Computed values

Q: What does r2SCAN on HSE06 geometries give for a complex of hafnium-site titanium and oxygen-site fluorine in HfO$_{2}$ [#29] (charge 0, spin 1/2, on the O site with 3 Hf at a mean 2.10 Å, about C1 symmetry, nucleus: O with 1 Ti at 2.09 Å and 3 Hf at 2.11 to 2.21 Å, 2.09 Å from the atom with the most spin) (remark: the electron may be partly the host's own; in a test radical the isotropic part was over 25% off the all-electron value)?
A: The a$_{iso}$(¹⁷O) is 2.14 MHz and the anisotropic ¹⁷O hyperfine coupling constant b (A∥ = a + 2b) is -1.58 MHz.

Q: What does PBEsol ΔSCF on r2SCAN geometries give for an Al atom (bonded to 3 O at 1.72 to 1.77 Å and 1 C at 1.89 Å; bonded to the added C; 2.8 Å into the amorphous Al2O3 from the electrode's outer plane) at C on O's site (0.9 Å outside the electrode's outer plane) in a stack of Mo(110)–amorphous Al$_{2}$O$_{3}$–Mo(110) junction with O added at an areal density of 6.2 nm⁻² (remark: atoms' shifts narrowly missed their lab check; one small model of the interface; the stack has a lower, rebuilt form; includes a wider rearrangement of the stack; atoms move off their sites; the oxide's binding energies are probably too high)?
A: The Al 2p core-electron binding energy (CEBE) from the Fermi level, with one-line calibration to experiment is 73.64 eV.

Task: estimate the r2SCAN+rVV10//rev-vdW-DF2 result for the reaction IrCl(CO)3* → IrCl(CO)2* + CO* on Al/Ir-terminated IrAl(110) precovered with 5.9 Cl per nm² (1.02 nm² cell) (remark: the same calculation in rev-vdW-DF2 missed its lab check on clean surfaces' barriers; the layer rearranges into a higher form than its reference, and a lower one may exist; an adsorbed state may be short-lived; the surface itself rearranges; further bonds break past the saddle).
Answer: barrier height from the adsorbed reactant to the transition state 0.44 eV

Task: estimate the r2SCAN on HSE06 geometries result for a complex of an aluminum vacancy and aluminum-site gallium in θ-Al$_{2}$O$_{3}$ [#12] (charge -2, spin 1/2, on the Al site with 4 O at a mean 1.77 Å and the Al site with 4 O at a mean 1.77 Å, about C1 symmetry, nucleus: Al with 6 O at 1.85 to 2.02 Å, 1.9 Å from the atom with the most spin).
Answer: ²⁷Al quadrupolar coupling constant 3.02 MHz and spin density integrated over the atom's Voronoi cell -0.006 electrons

Q: What does ωB97M-V without VV10//ωB97X-D3(BJ) give for gaseous CrO2H(NMe2) (name: (dimethylamido)hydridodioxochromium)?
A: The μ is 5.14 D.

Q: What does ωB97X-D3(BJ) give for the gas-phase ligand exchange Ti(N(CH3)2)3Cp + AlCl3 → Ti(N(CH3)2)3Cl + AlCpCl2?
A: The interatomic distance R(Ti-Cl) of the newly created bond in the first product is 2.28 Å, the Mayer bond index for the Ti-Cl bond formed in the first product is 0.99, the Hirshfeld partial charge on the Ti atom of the first product is 0.45 e, the Al-C distance (new bond, second product) is 2.19 Å, the MBO of the newly formed Al–C bond in product 2 is 2.18 and the q$_{Hirshfeld}$(Al) in product 2 is 0.46 e.

Task: estimate the PBEsol result for the band of the antisymmetric N-H stretch of weakly hydrogen-bonded NH2 bonded to Hf and Si (one mode per cell) at the reacting site before the step N-HfCl3* + N2H4 → N-HfCl2(NHNH2)* + HCl (earlier: HfCl4 binds at N-H and loses Cl as HCl) on β-Si$_{3}$N$_{4}$(0001) with 6.0 NH$_{2}$/nm² and 6.0 NH/nm² (1.5 nm² cell) (remark: not checked against measurements).
Answer: I$_{IR}$ per cell (E ⊥ surface) 14 km/mol

Task: estimate the r2SCAN result for an In atom (bonded to 5 O; 3.85 Å from the defect) at interstitial H (charge -1; as H on metal; nearest metals In at 1.9 Å, In at 2.0 Å, Ga at 2.7 Å, In at 3.2 Å and In at 3.2 Å) in indium gallium oxide (amorphous, 3 In per 1 Ga) (remark: not checked against measurements; a learned potential made the glass; usually not the lowest form at this charge; includes a lasting rearrangement of the glass; without the cell's charged background, about 0.2 eV higher per unit of positive charge; with the core hole its sign may differ).
Answer: initial-state ΔBE(In 1s) vs. the In mean in the defect-free film -0.18 eV and initial-state ΔBE(In 1s) vs. the same atom without the defect -0.03 eV

Q: What does r2SCAN give for solute Li atoms in Mo$_{3}$Si [#223] (rich limits set by the pure elements or spontaneous vacancies, ignoring other compounds) (remark: not checked against measurements)?
A: The activation energy for interstitial diffusion at equilibrium under Mo-rich conditions, referenced to the most stable site is 4.89 eV and the activation energy for interstitial diffusion at equilibrium under Si-rich conditions, referenced to the most stable site is 4.91 eV.

Q: What does PBEsol give for the band of the rock of CH3 bonded to Si (mixed with the antisymmetric Si-C stretch of CH3 bonded to Si; the 2nd highest in wavenumber of 3 such; 2 modes per cell) at the reacting site before the step O-SiMe3* + Al2Me6 → O-Al2Me5* + SiMe4 (earlier: SiMe3(NMe2) binds at O-H and loses NMe2 as HNMe2) on α-cristobalite SiO$_{2}$(101) surface with 4.9 single silanol groups per nm² (1.6 nm² cell) (remark: not checked against measurements)?
A: The I$_{IR}$ per cell (E ⊥ surface) is 0.2 km/mol.

Q: What does r2SCAN give for an O atom (bonded to 3 Ga; to 2 Ga and 1 Zn without the defect; 2.11 Å from the defect) at an O vacancy (charge +2; the missing O was bonded to 3 Ga; nearest metals Ga at 1.9 Å, Ga at 1.9 Å, Ga at 2.1 Å, Ga at 3.2 Å and Zn at 3.5 Å) in gallium zinc oxide (amorphous, 2 Ga per 1 Zn) (remark: not checked against measurements; a learned potential made the glass; includes a lasting rearrangement of the glass; without the cell's charged background, about 0.2 eV higher per unit of positive charge; with the core hole its sign may differ)?
A: The initial-state ΔBE(O 1s) vs. the O mean in the defect-free film is 0.84 eV and the initial-state ΔBE(O 1s) vs. the same atom without the defect is 0.72 eV.

Task: estimate the r2SCAN result for a Zn atom (bonded to 4 O; 3.52 Å from the defect) at an O vacancy (charge 0; the missing O was bonded to 1 In and 3 Zn; nearest metals In at 2.1 Å, Zn at 2.2 Å, Zn at 2.5 Å, Zn at 2.7 Å and Zn at 3.1 Å) in indium zinc oxide (amorphous, 1 In per 5 Zn) (remark: such values missed their lab check; a learned potential made the glass; it may ionize in a larger cell).
Answer: C_Q(⁶⁷Zn) 13.7 MHz and electric field gradient asymmetry parameter 0.26

Q: What does G0W0@ωB97X-D3(BJ)//ωB97X-D3(BJ) give for gaseous TiCl3(dmae) (name: trichloro(2-dimethylaminoethoxo)titanium) (remark: not checked against measurements)?
A: The ionisation energy of occupied level 19, counted from the highest, degenerate levels grouped is 22.0 eV, the ionisation energy of occupied level 20, counted from the highest, degenerate levels grouped is 23.8 eV, the ionisation energy of occupied level 21, counted from the highest, degenerate levels grouped is 23.8 eV, the ionisation energy of occupied level 22, counted from the highest, degenerate levels grouped is 24.2 eV, the ionisation energy of occupied level 23, counted from the highest, degenerate levels grouped is 24.4 eV and the ionisation energy of occupied level 24, counted from the highest, degenerate levels grouped is 24.4 eV.

Task: estimate the PBEsol ΔSCF on r2SCAN geometries result for a C atom (bonded to 5 Ti at 2.01 to 2.13 Å; 2.1 Å from the defect's centre; 2.0 Å into the electrode from the electrode's outer plane) at a Ti vacancy (in the electrode's outer plane) in a stack of metal-insulator-metal stack (monoclinic HfO$_{2}$(001), Ti$_{3}$AlC(001) electrodes) (remark: atoms' shifts narrowly missed their lab check; one small model of the interface; atoms move off their sites; the stack's own moments are left out).
Answer: C 1s core-electron binding energy (CEBE) from the Fermi level, with one-line calibration to experiment 282.05 eV, ΔE$_{B}$(C 1s) relative to the electrode-interior average without the defect -0.30 eV, initial-state part of ΔE$_{B}$(C 1s) w.r.t. the mean E$_{B}$ of interior electrode sites with the defect absent -0.17 eV and core-hole relaxation part of the C 1s chemical shift with respect to the average line inside the electrode in the pristine structure -0.13 eV

Q: What does rev-vdW-DF2 give for an ordered monolayer of the carboxylic acid C7HF5O2 (R-COOH → RCOO* + H*, R = pentafluorophenyl, H* on a surface anion) on clean wz-ZnO(10$\bar{1}$0) surface (3.98 molecules per nm², 2 per cell) (remark: not checked against measurements)?
A: The SAM formation energy per molecule vs the unfunctionalized surface and gas-phase precursor (negative if exothermic) is -2.52 eV and the SAM formation energy per area vs the unfunctionalized surface and gas-phase precursor (favorable when negative) is -10.0 eV/nm².

Q: What does rev-vdW-DF2 give for the band of the umbrella of CH3 bonded to Al (one mode per cell) at the reacting site before the step O-AlMe(OiPr)* + H2O → O-Al(OH)(OiPr)* + CH4 (earlier: AlMe2(OiPr) monomer binds at O-H and loses Me as CH4) on a-InGaZnO$_{4}$ with 6.9 surface OH sites per nm² (1.2 nm² cell) (remark: such values missed their lab check in r2SCAN+rVV10; one small patch, and a learned potential made the glass)?
A: The harmonic vibrational frequency is 1182 cm⁻¹.

Q: What does optB88-vdW//rev-vdW-DF2 give for Ru(acac)3(ads) → Ru(acac)2(ads) + acac(ads) on CH$_{3}$-precovered Ru(0001) (5.0 CH$_{3}$/nm²) (1.59 nm² cell, acac: acetylacetonate) (remark: the same calculation in rev-vdW-DF2 missed its lab check on clean surfaces' barriers; the barrier may be too high, as the path starts above the reactants' lowest state; a lower path may have been missed)?
A: The barrier height from the adsorbed reactant to the transition state is 1.81 eV and the E$_{TS}$ − E(gas-phase reactant) is 0.21 eV.

Task: estimate the harmonic transition-state theory on optB88-vdW//rev-vdW-DF2 result for CH$_{3}$CH(CH$_{3}$)N* → CH$_{3}$C(CH$_{3}$)N* + H* on the Al-terminated Ni$_{2}$Al$_{3}$(10$\bar{1}$1) surface (remark: the same calculation in rev-vdW-DF2 missed its lab check on barriers).
Answer: log10 of the forward rate constant in s⁻¹ at 200 °C 7.6, log10 of the forward rate constant in s⁻¹ at 300 °C 8.6, log10 of the forward rate constant in s⁻¹ at 400 °C 9.2 and log10 k$_{b}$ (s⁻¹ per site, unit coverages) at 300 °C 8.1

Task: estimate the PBEsol on HSE06 geometries result for a complex of gallium-site lithium and oxygen-site fluorine in beta-Ga$_{2}$O$_{3}$ [#12] (charge 0, spin 1/2, on the Ga site with 4 O at a mean 1.84 Å and the O site with 3 Ga at a mean 1.91 Å, about C1 symmetry, nucleus: Ga with 6 O at 1.92 to 2.08 Å, 2.02 Å from the atom with the most spin) (remark: the isotropic part lacks core polarization).
Answer: Fermi contact term for ⁶⁹Ga -53.9 MHz and anisotropic part (A∥ − a$_{iso}$)/2 of the ⁶⁹Ga hyperfine interaction -0.43 MHz

Q: What does RPBE on rescaled r2SCAN geometries give for a free-standing 0.17 nm thick (010) film of PdSi [Pnma] (1 atomic layer, 300 K, current along [001]) (remark: not checked against measurements; as cut, the layer is separate chains rather than a bonded sheet; partly reconstructed from the ideal cut)?
A: The ballistic conductance per unit width is 1.68 G₀/nm, the G$_{ballistic}$/A is 0.747 ×10¹⁵ S/m², the area-normalized ballistic conductance relative to bulk is 1.69 and the σ/σ$_{bulk}$ (same constant τ) is 0.720.

Q: What does optB88-vdW//rev-vdW-DF2 give for bond cleavage in HCOOH* yielding COOH* and H* on the (211) facet of Ir after preadsorption of 1.6 C5H4Et per nm² (1.82 nm² cell) (remark: the same calculation in rev-vdW-DF2 missed its lab check on clean surfaces' barriers)?
A: The barrier height from the adsorbed reactant to the transition state is 0.37 eV and the reverse E$_{a}$ relative to isolated adsorbed products is 1.34 eV.

Task: estimate the rev-vdW-DF2 result for dissociation of adsorbed AlClI$_{2}$ into AlI$_{2}$* and Cl* on Al-terminated ZrAl$_{3}$(110) (D0₂₃ structure) (remark: this method puts whole depositions too far uphill).
Answer: Δ$_{r}$E for separately adsorbed species -0.08 eV

Task: estimate the r2SCAN result for wurtzite Zn$_{0.67}$Mg$_{0.33}$O with 8.33% of the anions replaced by Se (stress-free, one quasi-random Zn32Mg16O44Se4 cell, lowest unconstrained path found for polarization reversal in 48 formula units) (remark: not checked against measurements).
Answer: polarization reversal barrier 49.0 meV per formula unit

Q: What does ωB97M-V//r2SCAN+rVV10 give for the reaction O-H* + O-Sn(OH)3* → (O)2Sn(OH)2* + H2O (condensation; following O-H* + SnCl4 → O-SnCl3* + HCl and then O-SnCl3* + H2O → O-SnCl2(OH)* + HCl and then O-SnCl2(OH)* + H2O → O-SnCl(OH)2* + HCl and then O-SnCl(OH)2* + H2O → O-Sn(OH)3* + HCl; the grafted Sn is bonded to one O and one OH of the surface) on hydroxylated rutile SnO2(110), with 4.7 terminal OH and 4.7 bridging OH per nm² (1.29 nm² cell) (remark: not checked against measurements; sensitive to the slab's thickness)?
A: The activation energy E$_{a}$ is 0.11 eV and the max(E$_{j}$ − E$_{i}$) over all states i and later states j of the reaction path, including the desorbed state is 1.25 eV.